DFT results

A Ga atom (neighbours O at 1.94, 1.94, 2.00 and 2.09 Å; nearest metal Zn at 2.90 Å; 1.97 Å from the defect) with the most spin in its sphere at an O vacancy holding two H (charge +1; as H2; the missing O was bonded to 1 In, 1 Ga and 1 Zn; nearest metals Ga at 2.0 Å, Zn at 2.0 Å, In at 2.9 Å, Ga at 3.1 Å and Ga at 3.2 Å) in amorphous In-Ga-Zn oxide (In:Ga:Zn = 1:2:1) was studied in r2SCAN (remark: a learned potential made the glass; this form is never the stable one in HSE06), where its s-orbital spin population in the atom's PAW sphere equals 0.106 electrons, its p contribution to the atom's net spin in its projector augmented-wave (PAW) sphere equals 0.108 electrons and its d-orbital spin population in the atom's PAW sphere equals 0.007 electrons.
An In atom (neighbours O at 2.06, 2.19, 2.27 and 2.30 Å; nearest metal In at 3.19 Å; 2.27 Å from the defect) with the most spin in its sphere at an O vacancy (charge +1; the missing O was bonded to 1 In, 1 Ga and 1 Zn; nearest metals In at 2.3 Å, Zn at 2.3 Å, Ga at 2.6 Å, Zn at 3.2 Å and Zn at 3.4 Å) in amorphous InGaZnO4 of low density (5.53 g/cm³) was studied in HSE06 on r2SCAN geometries (remark: a learned potential made the glass; it may ionize in a larger cell), where its s-orbital spin population in the atom's PAW sphere equals 0.199 electrons, its p contribution to the atom's net spin in its projector augmented-wave (PAW) sphere equals 0.080 electrons and its d-orbital spin population in the atom's PAW sphere equals -0.001 electrons.
An H atom (neighbours Zn at 1.69 Å (which has 3 O), Zn at 1.70 Å (4 O); nearest O at 2.44 and 2.62 Å) at interstitial H (charge 0; as H on metal; nearest metals Zn at 1.7 Å, Zn at 1.7 Å, Ga at 2.9 Å, Zn at 3.0 Å and Zn at 3.1 Å) in amorphous ternary oxide containing gallium and zinc in a mole ratio of 1 to 5 was studied in LAK on r2SCAN geometries (remark: a learned potential made the glass; the structure isn't a minimum in HSE06; this form is never the stable one in HSE06), where its s-orbital spin population in the atom's PAW sphere equals 0.091 electrons.
Within r2SCAN, a Ga atom (neighbours O at 1.77 and 1.83 Å; H at 1.75 Å; nearest metal Zn at 2.62 Å; 1.63 Å from the defect) with the most spin in its sphere at an O vacancy holding one H (charge 0; as H on metal; the missing O was bonded to 2 Ga and 1 Zn; nearest metals Ga at 1.6 Å, Ga at 1.9 Å, Zn at 2.5 Å, Zn at 3.0 Å and Zn at 3.3 Å) in amorphous ternary oxide containing gallium and zinc in a mole ratio of 1 to 1 (remark: a learned potential made the glass; this form is never the stable one in HSE06) is found to have a s-orbital spin population in the atom's PAW sphere of 0.103 electrons, a p contribution to the atom's net spin in its projector augmented-wave (PAW) sphere of 0.111 electrons and a d-orbital spin population in the atom's PAW sphere of 0.007 electrons.
Within LAK on r2SCAN geometries, a Zn atom (neighbours O at 1.86, 1.98, 2.03 and 2.08 Å; nearest metal Ga at 2.67 Å; 4.87 Å from the defect) at an O vacancy holding one H (charge 0; as H on metal; the missing O was bonded to 3 Ga; nearest metals Ga at 1.6 Å, Ga at 1.8 Å, Ga at 2.0 Å, Ga at 3.5 Å and Ga at 3.5 Å) in amorphous Ga-Zn oxide (Ga:Zn = 5:1) (remark: a learned potential made the glass; the structure isn't a minimum in HSE06; this form is never the stable one in HSE06) is found to have a s-orbital spin population in the atom's PAW sphere of 0.003 electrons, a p contribution to the atom's net spin in its projector augmented-wave (PAW) sphere of 0.003 electrons and a d-orbital spin population in the atom's PAW sphere of 0.002 electrons.
Within HSE06 on r2SCAN geometries, a Zn atom (neighbours O at 1.86, 1.88 and 2.05 Å; nearest metal Zn at 2.95 Å; 2.16 Å from the defect) at an O vacancy (charge +1; the missing O was bonded to 1 Ga and 2 Zn; nearest metals Ga at 1.8 Å, Zn at 2.0 Å, Zn at 2.2 Å, In at 2.9 Å and Ga at 3.4 Å) in In-Ga-Zn oxide (amorphous, 5:1:3 metal atomic ratio) (remark: a learned potential made the glass; this form is never the stable one in HSE06) is found to have a s-orbital spin population in the atom's PAW sphere of 0.004 electrons, a p contribution to the atom's net spin in its projector augmented-wave (PAW) sphere of 0.012 electrons and a d-orbital spin population in the atom's PAW sphere of 0.008 electrons.
Within r2SCAN, an H atom (neighbours Ga at 2.18 Å (which has 4 O); nearest O at 2.46 and 2.51 Å) with the most spin in its sphere at interstitial H (charge 0; as H on metal; nearest metals Ga at 2.2 Å, Ga at 2.9 Å, In at 3.1 Å, Ga at 3.3 Å and Ga at 3.3 Å) in amorphous ternary oxide containing indium and gallium in a mole ratio of 1 to 5 (remark: a learned potential made the glass; the structure isn't a minimum in HSE06; this form is never the stable one in HSE06) is found to have a s-orbital spin population in the atom's PAW sphere of 0.348 electrons.
Within r2SCAN, an In atom (neighbours O at 2.05, 2.10, 2.16 and 2.27 Å; nearest metal In at 3.13 Å; 2.23 Å from the defect) with the most spin in its sphere at an O vacancy (charge +1; the missing O was bonded to 4 In; nearest metals In at 1.9 Å, In at 2.2 Å, In at 2.3 Å, In at 2.6 Å and In at 3.6 Å) in amorphous In<sub>2</sub>O<sub>3</sub> (a-In<sub>2</sub>O<sub>3</sub>) (remark: a learned potential made the glass; it may ionize in a larger cell; this form is never the stable one in HSE06) is found to have a s-orbital spin population in the atom's PAW sphere of 0.068 electrons, a p contribution to the atom's net spin in its projector augmented-wave (PAW) sphere of 0.068 electrons and a d-orbital spin population in the atom's PAW sphere of 0.004 electrons.